First-principles data

CuIrYSi2 (I-4m2) / DFT (r2SCAN) / DOS at the Fermi level: 0.53 per eV per atom